At the PBEsol+D3(BJ) level, KNa2P (space group Fm-3m) shows a volume of 21.4 Å³/atom.
According to r2SCAN meta-GGA, Li7O2I3 (space group I4/mmm) has a formation energy of -1.68 eV/atom.